amorphous Al2O3 with 7.2×10¹⁴ OH/cm², reaction Mo(cht)(CO)3 → Mo(cht)(CO)2* + CO (Mo(cht)(CO)3 = tricarbonyl(cycloheptatriene)molybdenum) at a full inhibitor layer of acetic acid (bound by AcOH + OH* → C2H3O2* + H2O; 5.4 per nm²), less one molecule per cell,, 10 Pa gas pressure, 1.11 nm² cell by transition-state theory on HSE06-D3(BJ)//r2SCAN+rVV10 (remark: not checked against measurements; a spectator ligand has slipped on or left its metal; one patch of a glass that a learned potential made; the reference layer relaxed to a lower form; the slab has a lower form; with estimated vibrations) → common logarithm of the forward reaction rate coefficient (per second, from the adsorbed state) at 250 °C -15.6
amorphous Si3N4 with 4.3 NH2 and 4.3 NH per 100 Å² of surface, reaction N-H* + Hf(MeCp)2Me2 → N-Hf(MeCp)2Me* + CH4 (Hf(MeCp)2Me2 = dimethylbis(methylcyclopentadienyl)hafnium) at a full inhibitor layer of acetic acid (bound by AcOH + NH2* → C2H3O2* + NH3; 4.3 per nm²), less one molecule per cell,, 10 Pa gas pressure, 1.16 nm² cell by transition-state theory on HSE06-D3(BJ)//r2SCAN+rVV10 (remark: not checked against measurements; crowded by its periodic images; its edge-sharing tetrahedra may be unusually reactive; one patch of a glass that a learned potential made; the slab has a lower form; with estimated vibrations) → common logarithm of the forward reaction rate coefficient (per second, from the adsorbed state) at 250 °C -6.2
clean Ru(0001), reaction [C8H10N]* + HfCp(NMe2)3 → NMe2* + [C8H10N]Hf(C5H5)(NMe2)2* (HfCp(NMe2)3 = (cyclopentadienyl)tris(dimethylamido)hafnium) at a full inhibitor layer of N,N-dimethylaniline (bound by PhNMe2 → C8H10N* + ½ H2; 1.9 per nm²), 10 Pa gas pressure, 1.57 nm² cell by transition-state theory on optB88-vdW//r2SCAN+rVV10 (remark: not checked against measurements; from a constrained structure, not a true saddle; with estimated vibrations) → common logarithm of the forward reaction rate coefficient (per second, from the adsorbed state) at 250 °C -41.8
amorphous SiO2 with 4.1 OH per nm², reaction O-[C2H6ClSi]* + Ru(EtCp)2 → O-Ru(EtCp)* + [C2H6ClSi]EtCp (Ru(EtCp)2 = bis(ethylcyclopentadienyl)ruthenium) at a full inhibitor layer of dichlorodimethylsilane (bound by SiMe2Cl2 + H* → SiC2H6Cl* + HCl; 2.8 per nm²), less one molecule per cell,, 1.45 nm² cell, gas at 10 Pa by transition-state theory on rev-vdW-DF2//r2SCAN+rVV10 (remark: not checked against measurements; from a constrained structure, not a true saddle; one patch of a glass that a learned potential made; the slab has a lower form; with estimated vibrations) → common logarithm of the forward reaction rate coefficient (per second, from the adsorbed state) at 250 °C -17.1
clean Mo(110), reaction TaCl5 → TaCl4* + Cl* at a full inhibitor layer of aniline (bound by aniline → C6H6N* + ½ H2; 2.6 per nm²), 10 Pa gas pressure, 1.54 nm² cell by transition-state theory on optB88-vdW//r2SCAN+rVV10 (remark: not checked against measurements; an unconfirmed saddle; the inhibitors move aside, over an unknown barrier; with estimated vibrations) → common logarithm of the forward reaction rate coefficient (per second, from the adsorbed state) at 400 °C 0.2
amorphous HfO2 with 6.7×10¹⁴ OH/cm², reaction O-H* + HfCp2Cl2 → O-Hf(C5H5)Cl2* + CpH (HfCp2Cl2 = dichlorobis(cyclopentadienyl)hafnium) at a full inhibitor layer of aniline (bound by aniline + OH* → C6H6N* + H2O; 4.2 per nm²), 10 Pa gas pressure, 1.19 nm² cell by transition-state theory on rev-vdW-DF2//r2SCAN+rVV10 (remark: not checked against measurements; from a constrained structure, not a true saddle; one patch of a glass that a learned potential made; with estimated vibrations) → common logarithm of the forward reaction rate coefficient (per second, from the adsorbed state) at 250 °C -43.5
clean W(110), reaction SiMe3Cl → SiMe3* + Cl* (SiMe3Cl = chlorotrimethylsilane), 10 Pa gas pressure, 1.13 nm² cell by transition-state theory on optB88-vdW//r2SCAN+rVV10 (remark: r2SCAN+rVV10 missed its lab check on sticking probabilities) → common logarithm of the forward reaction rate coefficient (per second, from the adsorbed state) at 250 °C 6.6
pristine TiN(100), reaction Mo(PhEt)2 → Mo(PhEt)* + PhEt* (Mo(PhEt)2 = bis(ethylbenzene)molybdenum) at a full inhibitor layer of butanal (bound by butanal → C4H7O* + ½ H2; 5.6 per nm²), 10 Pa gas pressure, 1.78 nm² cell by transition-state theory on optB88-vdW//r2SCAN+rVV10 (remark: not checked against measurements; a structure isn't fully relaxed; a surface atom is drawn up, over an unknown barrier; from a constrained structure, not a true saddle; its electronic state is in doubt; the inhibitors move aside, over an unknown barrier; with estimated vibrations) → common logarithm of the forward reaction rate coefficient (per second, from the adsorbed state) at 250 °C -64.4
hydroxylated (-111) surface of monoclinic ZrO2, with 4.5 bridging OH groups per nm², reaction [C6H6N]* + Ru(EtCp)2 → EtCp* + [C6H6N]Ru(EtCp)* (Ru(EtCp)2 = bis(ethylcyclopentadienyl)ruthenium) at a full inhibitor layer of aniline (bound by aniline + OH* → C6H6N* + H2O; 2.3 per nm²), 10 Pa gas pressure, 1.33 nm² cell by transition-state theory on optB88-vdW//r2SCAN+rVV10 (remark: not checked against measurements; from a constrained structure, not a true saddle; with estimated vibrations) → common logarithm of the forward reaction rate coefficient (per second, from the adsorbed state) at 250 °C -5.6
clean Cu(111), reaction [C3H6Cl2Si]H* + RuO4 → [C3H6Cl2Si]ORuO2(OH)* at a full inhibitor layer of trichloro(propyl)silane (bound by Si(nPr)Cl3 → SiC3H7Cl2* + Cl*; 2.0 per nm²), 10 Pa gas pressure, 1.48 nm² cell by transition-state theory on rev-vdW-DF2//r2SCAN+rVV10 (remark: not checked against measurements; an unconfirmed saddle; with estimated vibrations) → common logarithm of the forward reaction rate coefficient (per second, from the adsorbed state) at 250 °C 1.5
amorphous TiO2 with 4.1×10¹⁴ OH/cm², reaction O-[C5H13O2Si]* + Hf(NMe2)4 → O-Hf(NMe2)3* + [C5H13O2Si]NMe2 (Hf(NMe2)4 = tetrakis(dimethylamido)hafnium) at a full inhibitor layer of trimethoxy(propyl)silane (bound by Si(nPr)(OMe)3 + H* → SiC5H13O2* + CH4O; 2.0 per nm²), 10 Pa gas pressure, 1.46 nm² cell by transition-state theory on rev-vdW-DF2//r2SCAN+rVV10 (remark: not checked against measurements; from a constrained structure, not a true saddle; one patch of a glass that a learned potential made; with estimated vibrations) → common logarithm of the forward reaction rate coefficient (per second, from the adsorbed state) at 250 °C -0.7
clean Co(0001), reaction Ru(EtCp)2 → Ru(EtCp)* + EtCp* (Ru(EtCp)2 = bis(ethylcyclopentadienyl)ruthenium) at a full inhibitor layer of butanethiol (bound by BuSH → C4H9S* + ½ H2; 6.1 per nm²), 10 Pa gas pressure, 1.47 nm² cell by transition-state theory on rev-vdW-DF2//r2SCAN+rVV10 (remark: not checked against measurements; a surface atom is drawn up, over an unknown barrier; from a constrained structure, not a true saddle; the top may be a constrained point on the way into the layer; with estimated vibrations) → common logarithm of the forward reaction rate coefficient (per second, from the adsorbed state) at 250 °C -33.1